Computed values

GaP [F-43m, #216], perfect 0° (screw) dislocation, Burgers vector 1/2⟨110⟩, line along ⟨110⟩, core structure: shuffle set, in the middle of a six-membered ring, dipole array with cores 19 Å apart by r²SCAN (remark: not checked against measurements) → shortest Ga-P bond (at the core) 2.28 Å, longest Ga-P bond (at the core) 2.60 Å